Crystal  Symmetry  Case  Theory  Result  observed
Li3Ta12O31  Pm  -  r²SCAN  mass per unit volume 7.60 g cm⁻³; energy above the convex hull of competing phases 61 meV atom⁻¹; cohesive energy (E_coh) 7.07 eV atom⁻¹; density of states at the Fermi level 0.01 per eV per atom  -
La₇Cu₁₆FeO₃₂  C2  -  r2SCANh  mass per unit volume 6.51 g cm⁻³; energy above the convex hull of competing phases 30 meV atom⁻¹  -
MgHf₁₅Ge₁₆  Cm  -  r²SCAN  mass per unit volume 11.00 g cm⁻³; energy above the convex hull of competing phases 33 meV atom⁻¹; cohesive energy (E_coh) 5.61 eV atom⁻¹; density of states at the Fermi level 0.28 per eV per atom  -
ScNi₃Ga₂  P3̄m1  -  r²SCAN  mass per unit volume 7.41 g cm⁻³; energy above the convex hull of competing phases 46 meV atom⁻¹; cohesive energy (E_coh) 4.45 eV atom⁻¹; density of states at the Fermi level 0.49 per eV per atom  -
M-dysprosium tantalate  -  -  r²SCAN  mass per unit volume 9.22 g cm⁻³; energy above the convex hull of competing phases 5 meV atom⁻¹  -
DyMg₂In₃  Cmmm  -  r²SCAN  mass per unit volume 6.57 g cm⁻³; energy above the convex hull of competing phases 16 meV atom⁻¹; density of states at the Fermi level 0.37 per eV per atom  -
V₁₅Mo  Pm3̄m  no spin  r²SCAN  mass per unit volume 6.66 g cm⁻³; cohesive energy (E_coh) 4.75 eV atom⁻¹; density of states at the Fermi level 1.608 per eV per atom  -
Tc₂Si  I4/mmm  -  r²SCAN  mass per unit volume 9.41 g cm⁻³; energy above the convex hull of competing phases -47 meV atom⁻¹; cohesive energy (E_coh) 6.16 eV atom⁻¹; density of states at the Fermi level 0.46 per eV per atom  -
Ba₆IrAu  C2/m  -  r²SCAN  mass per unit volume 4.87 g cm⁻³; energy above the convex hull of competing phases -2 meV atom⁻¹; cohesive energy (E_coh) 3.19 eV atom⁻¹; density of states at the Fermi level 0.80 per eV per atom  -
ReP₄ (rhenium tetraphosphide)  P1̄  -  r²SCAN  mass per unit volume 6.42 g cm⁻³; energy above the convex hull of competing phases -64 meV atom⁻¹; cohesive energy (E_coh) 4.61 eV atom⁻¹  ReP4 (orthorhombic, Pbca): density = 6.6 g/cm³ (298 K, X-ray density)
Sc₄SiS₂  Cmcm  -  r2SCAN+rVV10  mass per unit volume 3.37 g cm⁻³; energy above the convex hull of competing phases 37 meV atom⁻¹; cohesive energy (E_coh) 5.49 eV atom⁻¹; density of states at the Fermi level 0.65 per eV per atom  -
CuMnTiS4  Imma  -  r²SCAN  mass per unit volume 3.94 g cm⁻³; energy above the convex hull of competing phases 3 meV atom⁻¹; cohesive energy (E_coh) 4.45 eV atom⁻¹; density of states at the Fermi level 0.27 per eV per atom  -